Simulation summary

formula; symmetry; method; remark; formation energy [eV per atom]
Y2Na2S2TeSe; Amm2; MACE-MPA-0 (machine-learned potential); -; -1.6
MnAlSi; Pnma; DFT-HSE06; -; 0.1
MgSiF6; Fm-3m; DFT-PBEsol; -; -3.4
CuCd2Zn3O6; R3; DFT-PBEsol; -; -1.1
Zr4TiMoN6; P3m1; r²SCAN-L; doubtful: it includes the strain energy of another functional's geometry; -1.6
Y4Al2O; I4/mmm; OFR2; doubtful: it includes the strain energy of another functional's geometry; -1.1
Zn2Sc2Zr; I4/mmm; DFT-HSE06; -; -0.2
Mn5SbTe2; I4/mmm; SOGGA; doubtful: it includes the strain energy of another functional's geometry; 0.0